{"compound": "thermal ALD of Mo on Mo(321) from MoH2Cp2, then O2", "system": "doses: 10 Pa for 2 s then 100 Pa for 10 s, with 5 s purges", "method": "a mean-field microkinetic model on optB88-vdW//rev-vdW-DF2 (worse than guessing on published processes)", "remark": "this model missed its lab check; every site acts as a step edge in the model; the precursor already loosens a ligand as it lands; the model has no sink for the precursor's carbon, so any that stays limits growth; saturation is unsure, as dense layers rebuild the surface", "T_low of the atomic layer deposition window, scanned from 50 to 400 °C [°C]": 300}
{"compound": "non-crystalline In-Zn oxide of metal composition In:Zn = 1:1", "system": "O atom (bonded to 3 In and 1 Zn; 3.03 Å from the defect) at interstitial H (charge +1; as a hydroxyl; nearest metals In at 2.5 Å, In at 2.7 Å, In at 2.7 Å, Zn at 2.8 Å and Zn at 2.9 Å)", "method": "r²SCAN", "remark": "such values missed their lab check; a learned potential made the glass; includes a lasting rearrangement of the glass; the sign means little, as η is near 1", "¹⁷O NMR quadrupolar coupling parameter C_Q [MHz]": -1.63, "η (EFG)": 0.99}
{"compound": "saddle point of the gas-phase HfI4 + c-(OSiH2OSiH2) → Hf(OSiH2OSiH2I)I3 reaction", "system": "singlet path; second reactant: a molecular model of a siloxane ring of two Si; surface modeled: silica", "method": "ωB97X-D3(BJ)", "length of the forming Si–I bond [Å]": 2.64, "Si–I Mayer bond order (forming bond)": 0.74}
{"compound": "an O vacancy near the interface of amorphous HfO2 on amorphous InGaZn4O7", "system": "3.1 Å into the amorphous HfO2 from interface 2, at a site bonded to 3 Hf + 1 Zn, Fermi level at the VBM of amorphous InGaZn4O7, against O2 molecules", "method": "HISS", "remark": "one site in one model; a nearby site is lower; a lower state of another sort isn't counted; not converged with the cell's size; a lower structure may be missing; not checked against measurements", "defect formation energy E_f for q = +2 [eV]": -2.71}
{"compound": "aluminium nitride", "system": "Sn_Al, in its lowest form at each charge", "method": "r²SCAN", "remark": "not checked against measurements", "relaxation volume in charge state -1 with the Fermi level at the valence band maximum [Å3]": 14.4, "trace of the relaxation volume tensor for q = -1, EF at the CBM [Å3]": 7.7, "change in formation energy per unit tensile biaxial strain in the (001) plane for charge state -1 with the Fermi level at the valence band maximum [meV/%]": -292, "strain derivative of the defect formation energy under uniaxial tension along [100], charge state -1, Fermi level at the VBM [meV/%]": -104}
{"compound": "gas-phase ion-pair formation e⁻ + SnMe → Sn⁺ + CH3⁻ + e⁻", "method": "PBE0-D3(BJ)//ωB97X-D3(BJ)", "remark": "not checked against measurements", "thermodynamic threshold energy at 0 K [eV]": 9.45}
{"compound": "amorphous mixed oxide of indium, gallium and zinc in the atomic proportions 3:2:1", "system": "O atom (neighbours Ga at 1.81 Å (which has 4 O), In at 2.10 Å (5 O), In at 2.18 Å (5 O), In at 2.61 Å (6 O)), defect-free, quenched sample 1", "method": "r²SCAN", "remark": "not checked against measurements; a learned potential made the glass", "O 1s binding energy shift in the initial-state approximation, relative to the O mean in the pristine film [eV]": 0.11}
{"compound": "beta-trisilicon tetranitride", "space_group": "P63/m, no. 176", "system": "Ti_Si-V_N associate, charge -3, spin 1, on the N site with 3 Si at a mean 1.74 Å, about Cs symmetry, nucleus: Ti with 3 N at 2.02 to 2.11 Å and 2 Si at 2.48 Å, part of the defect and with the most spin", "method": "r2SCAN on HSE06 geometries", "remark": "transition-metal guests' couplings missed their lab check; the ground state is unsure; much of the isotropic part may be the PAW potential's error; the orbital term is left out, and may be large; in a test radical the isotropic part was over 25% off the all-electron value", "A_iso(⁴⁷Ti) [MHz]": -0.06}
{"compound": "bond cleavage in Mo(OH)Cl* yielding Mo(OH)* and Cl* on the Mo/N-terminated (001) facet of β-phase Mo2N", "method": "harmonic transition-state theory on optB88-vdW//rev-vdW-DF2", "remark": "the same calculation in rev-vdW-DF2 missed its lab check on barriers", "log10 k_fwd (s⁻¹) at 200 °C": 5.5, "log10 k_fwd (s⁻¹) at 300 °C": 7.0, "log10 k_fwd (s⁻¹) at 400 °C": 8.1, "log10 of the reverse rate coefficient in s⁻¹ per surface site at 300 °C, for unit coverages of the reacting species": 9.3}
{"compound": "amorphous mixed oxide of indium, gallium and zinc in the atomic proportions 2:1:1", "system": "defect-free, quenched sample 4", "method": "HSE06 ΔSCF on r2SCAN geometries", "remark": "such values missed their lab check; a learned potential made the glass", "change in the mean O 1s − In 3d binding energy difference relative to crystalline In2O3 [eV]": 0.00, "average O 1s − Ga 2p core-level binding energy difference minus that of crystalline β-Ga2O3 [eV]": -0.44, "change in the mean O 1s − Zn 2p binding energy difference relative to crystalline ZnO [eV]": -0.40}
{"compound": "Cu_Sc substitutional defect at the coincidence interface between Al3Sc(111) and O-terminated SiO2(0001) (α-quartz)", "system": "one solute atom per 0.87 nm², matched at 3:4 surface cells, rotated by 30°, SiO2 strained by 1.7% and 1.7%", "method": "r²SCAN", "remark": "not checked against measurements; an idealized interface, with no sites tried inside the SiO2; the partner has distorted; a lower structure may exist; the solute relaxes over 1 Å off that site", "lowest segregation energy, referenced to a substitutional site in bulk Al3Sc (negative values favour segregation) [eV]": -1.03}
{"compound": "monoclinic indium gallium zinc oxide", "space_group": "P2/m, no. 10", "system": "Mn_Ga, Ga and Zn ordered in rows, charge +2, spin 1, about Cs symmetry, nucleus: In with 6 O at 2.13 to 2.28 Å, 3.61 Å from the atom with the most spin, mean of 2 alike", "method": "PBEsol on HSE06 geometries", "remark": "the sign means little, as η is near 1", "¹¹⁵In nuclear quadrupole coupling constant [MHz]": 154}